Calculated properties

Within HSE06, the Cl_O–La_Al pair in alpha-Al2O3 (charge 0, spin 1/2, about C1 symmetry, nucleus: O with 4 Al at 1.86 to 2.09 Å and 1 La at 2.81 Å, 2.81 Å from the atom with the most spin) (remark: this charge is never the stable one) is found to have a ¹⁷O isotropic hyperfine coupling constant of -67.0 MHz, an A_dip(¹⁷O) (A∥ = A_iso + 2A_dip) of -3.67 MHz, a ¹⁷O quadrupolar coupling constant C_Q of 1.47 MHz, an EFG asymmetry (V_xx − V_yy)/V_zz of 0.87, a site spin magnetisation (Voronoi-cell integration) of 0.047 electrons and a site-projected net spin of s character (PAW sphere) of 0.007 electrons.

S on O's site next to interstitial H in monoclinic HfO2 (P21/c) (charge 0, spin 1/2, on the O site with 3 Hf at a mean 2.08 Å, about C1 symmetry, nucleus: O with 3 Hf at 2.05 to 2.13 Å and 1 H at 2.20 Å, 2.2 Å from the atom with the most spin) was studied in r2SCAN on HSE06 geometries (remark: this charge is never the stable one; in a test radical the isotropic part was over 25% off the all-electron value), where its ¹⁷O isotropic hyperfine coupling constant equals -25.7 MHz and its A_dip(¹⁷O) (A∥ = A_iso + 2A_dip) equals -7.33 MHz.